Simulation summary

crystal & symmetry & method & remark & harmonic average of the effective mass of holes over crystal directions [m₀] \\
\hline
Rb2SiF2Cl4 & C2/m & r2SCAN+SOC & doubtful & 1.661 \\